GaIn₂BSb₄ (Pmm2, no. 25) by PET-OMAD-S (machine-learned potential) → bulk modulus B0 52 GPa
ScSe (scandium monoselenide) (P6₃/mmc, no. 194) by DFT (PBEsol) → ΘD (elastic) 389.8 K
Nb-Cu-In compound Nb₄CuIn (I422, no. 97) by HSE06 hybrid DFT → mean atomic volume 17.7 Å3/atom
CaOCl (C2/m, no. 12) by optB88-vdW → enthalpy of formation -2.60 eV atom⁻¹
ordered InAs₀.₄P₀.₆ (R3m, no. 160) by PET-MAD-S 1.6 (machine-learned potential) → bulk modulus B0 61 GPa
Al3SbSe2 (Immm), at 0.5 GPa by HSE06 hybrid DFT → calculated bandgap energy 0.00 eV
Lu2ZrN3 (P-3m1) by DFT (PBEsol) → mean atomic volume 12.5 Å3/atom
Ti₂Cu₂C (titanium copper carbide) (R-3m, no. 166) by DFT (PBEsol) → C33 205.9 GPa, C44 60.18 GPa, orientationally averaged unscreened plasma frequency 2.576 eV, basal-plane Drude plasma energy ħω_p 2.486 eV, free-carrier plasma energy in the c direction 2.749 eV, direction-averaged ρλ 21.56 10⁻¹⁶ Ω m²
monoclinic zirconia (P2₁/c, no. 14) by DFT (PBEsol) → lowest Γ-point phonon frequency excluding acoustic modes (imaginary reported as negative) 106.2 1/cm, average κL at 300 K 10.60 W m⁻¹ K⁻¹, mean κ_lat of the monoisotopic crystal at T = 300 K 10.71 W m⁻¹ K⁻¹; vs experiment: thermal conductivity 7.1 W/(m K) (monoclinic, ceramic, 298 K, undoped)
Yb-Ni-Zn compound YbNi₄Zn (F-43m, no. 216) by BEEF-vdW → mean atomic volume 13.7 Å3/atom
CsCl-type AlPd by PET-OMAD-S (machine-learned potential) (remark: without LO-TO splitting) → ω_max(Γ) 236 1/cm
CrGe (chromium monogermanide) (P2₁3, no. 198), +1.5% isotropic strain within the (001) plane by r2SCAN meta-GGA → net magnetic moment μ 0.99 μB/atom